Within DFT-r2SCAN, Au4Si2TeSe5 (Cm) is found to have a mean distance from the Au site to its 4 nearest neighbours of 2.761 Å.
Within DFT-PBEsol, Au2Ni2TeO6 (C2/m) (remark: not the ground state) is found to have a mean distance from the Au site to its 4 nearest neighbours of 2.530 Å.
Within DFT-r2SCAN, Au2SO3 (P21/c) is found to have a mean distance from the Au site to its 4 nearest neighbours of 2.537 Å.
Within DFT-r2SCAN, Ba2Au2HfS5 (C2/m) is found to have a mean distance from the Au site to its 4 nearest neighbours of 2.685 Å.